When CsRb2MgCl5 (No. 71) (on the lattice of CsRb2MgBr5) is calculated with PBE0, the computed band gap is 6.17 eV.

When anatase TiO2 (No. 141) (+1.6% biaxial strain in the (001) plane, other dimensions held) is calculated with hybrid DFT (HSE06), the computed band gap is 3.46 eV. Measurements on unstrained TiO2 (anatase, I41/amd) find a band gap of 3.21 eV.

We ran HSE06+D3(BJ) on GaTe (No. 8) and found that its computed band gap is 0.72 eV. Measurements on GaTe (C2/m) find a band gap of 1.66 eV (298 K).

When TiWSeTe3 (No. 156) is calculated with rVV10, the computed band gap is 0.00 eV.

We ran LDA+SOC on D022 TaNi3 (I4/mmm) and found that its computed band gap is 0.00 eV.

We ran hybrid DFT (HSE06) on VH4O2BrCl (Cm) (remark: not the ground state) and found that its computed band gap is 3.68 eV.

When ordered Cs0.5Rb0.5TlHgS2 (No. 3) (+0.5% biaxial strain in the (001) plane) is calculated with hybrid DFT (HSE06), the computed band gap is 2.25 eV.

When Sn3Ge4C (P3m1) (at 3 GPa) is calculated with HISS, the computed band gap is 0.00 eV.